Calculations on WMo2ReSe8 in P-6m2 (+2% biaxial strain in the (0001) plane, other dimensions held) with PBE+D3(BJ) yield a ⟨dNN⟩ of 2.536 Å, a smallest first-neighbour distance of tungsten of 2.546 Å and a longest W–neighbour distance in the first coordination sphere of 2.546 Å.

Calculations on a free-standing 2D crystal of ordered W0.5Mo0.5Te2 with DFT-PBE yield an electron affinity of 3.72 eV.